Calculated properties

monoclinic HfO2 [P21/c], Pd on Hf's site, charge -2 by r2SCAN meta-GGA -> Bader charge of Hf (one atom 4.5 Å from the defect's centre) 2.63 e